First-principles data

* Al2BaGe2La [Pmm2, No. 25]: PBEsol formation energy from the elements -0.61 eV/atom
* BaHfO6SnSr [P42/m, No. 84]: PBEsol (remark: doubtful: it includes the strain energy of another functional's geometry) formation energy from the elements -2.87 eV/atom
* CdPbSe2 [R3m, No. 160]: revPBE formation energy from the elements -0.49 eV/atom
* AlGaIn6Te8 [Amm2, No. 38]: rSCAN (remark: doubtful: it includes the strain energy of another functional's geometry) formation energy from the elements -0.39 eV/atom
* BN2Sc [Pmn21, No. 31]: MACE-MPA-0+D3(BJ) (machine-learned potential) formation energy from the elements -1.29 eV/atom
* HfO8Ta2Zr [Pm, No. 6]: SCAN (remark: doubtful: it includes the strain energy of another functional's geometry) formation energy from the elements -3.22 eV/atom
* SiC [P63/mmc]: PBEsol formation energy from the elements 0.46 eV/atom; vs observed: SiC (cubic, beta, F-43m): formation enthalpy = -65.3 kJ/mol, or -0.338 eV/atom (298.15 K)
* B3InP4 [P-43m, No. 215]: PBE formation energy from the elements 0.04 eV/atom
* MoSe3TeZr [P3m1, No. 156]: rev-vdW-DF2 formation energy from the elements -0.75 eV/atom
* As7ErMn12Sm [P-6, No. 174]: PBE formation energy from the elements -0.37 eV/atom
* BaO6Pb2Sr [P4mm, No. 99]: PBEsol formation energy from the elements -1.73 eV/atom
* Na2O4PbSn [P-6m2, No. 187]: PBE formation energy from the elements -1.32 eV/atom
* SSeSn, sheet: PET-OMat-S+D3(BJ) (machine-learned potential) formation energy from the elements -0.36 eV/atom
* RbKCrF6 [P63mc]: PBE+U formation energy from the elements -2.97 eV/atom
* Zr3HfS8 [P-4m2]: PBEsol formation energy from the elements -1.39 eV/atom
* Si4TaV [P2, No. 3]: LDA formation energy from the elements -0.55 eV/atom